{"formula": "Cu(Ag) Σ11 (332)/[1-10] symmetric tilt grain boundary, fcc Cu host with Ag at the boundary", "case": "one solute atom per 1.20 nm²", "xc": "r2SCAN meta-GGA", "remark": "this method missed its lab check", "segregation energy at the most stable site, relative to a substitutional site in bulk Cu (negative = favorable segregation) [eV]": -0.47}
{"formula": "nickel at the coincidence interface joining Cu(111) to bcc Ta(110)", "case": "substituting on the most open Cu site, one solute atom per 0.78 nm², matched at 14:10 surface cells, rotated by 10.2°, Ta strained by 3.1% and -2.7%", "xc": "r2SCAN meta-GGA", "remark": "not checked against measurements; an idealized interface, with no sites tried inside the Ta", "segregation energy from substitutional solution in bulk copper (negative when the solute is bound) [eV]": -0.29}
{"formula": "Cr at the coincidence interface of Cu(111) with β-Si3N4(0001)", "case": "substituting on the most open Cu site, one solute atom per 0.50 nm², matched at 9:1 surface cells, rotated by 0°, Si3N4 strained by -0.3% and -0.3%", "xc": "r2SCAN meta-GGA", "remark": "not checked against measurements; an idealized interface, with no sites tried inside the Si3N4", "segregation energy from substitutional solution in bulk copper (negative when the solute is bound) [eV]": -0.05}
{"formula": "interfacial Co in the Cu(111)/SiO2(0001) coincidence interface (crystalline SiO2, α-quartz structure, O-terminated)", "case": "one solute atom per 0.66 nm², matched at 4:1 surface cells, rotated by 0°, SiO2 strained by 2.8% and 2.8%", "xc": "r2SCAN meta-GGA", "remark": "not checked against measurements; an idealized interface, with no sites tried inside the SiO2", "segregation energy at the most stable site, relative to a substitutional site in bulk Cu (negative = favorable segregation) [eV]": -0.35}
{"formula": "Cl at the coincidence interface of Cu(111) with N-terminated WC-type TaN(0001)", "case": "substituting on the most compressed Cu site, one solute atom per 0.66 nm², matched at 4:3 surface cells, rotated by 30°, TaN strained by -0.6% and -0.6%", "xc": "r2SCAN meta-GGA", "remark": "not checked against measurements; an idealized interface, with no sites tried inside the TaN", "segregation energy from substitutional solution in bulk copper (negative when the solute is bound) [eV]": -0.09}
{"formula": "Mn at the Cu(111)/3C-SiC(111) coincidence interface with Si-terminated SiC", "case": "one solute atom per 0.72 nm², matched at 13:9 surface cells, rotated by 13.9°, SiC strained by -1.4% and -1.4%", "xc": "DFT (PBEsol)", "remark": "not checked against measurements; an idealized interface, with no sites tried inside the SiC", "segregation energy at the most stable site, relative to a substitutional site in bulk Cu (negative = favorable segregation) [eV]": -0.34}
{"formula": "In at the Cu(111)/TiN(111) coincidence interface with N-terminated TiN", "case": "substituting on the most compressed Cu site, one solute atom per 0.66 nm², matched at 4:3 surface cells, rotated by 30°, TiN strained by -2.4% and -2.4%", "xc": "r2SCAN meta-GGA", "remark": "not checked against measurements; an idealized interface, with no sites tried inside the TiN", "segregation energy from substitutional solution in bulk copper (negative when the solute is bound) [eV]": 0.51}
{"formula": "Ru at the coincidence interface between Cu(111) and bilayer graphene", "case": "one solute atom per 0.66 nm², matched at 12:13 surface cells, rotated by 16.1°, graphene strained by -1.5% and -1.5%", "xc": "r²SCAN+rVV10", "remark": "not checked against measurements; an idealized interface, with no sites tried inside the graphene", "segregation energy at the most stable site, relative to a substitutional site in bulk Cu (negative = favorable segregation) [eV]": 0.15}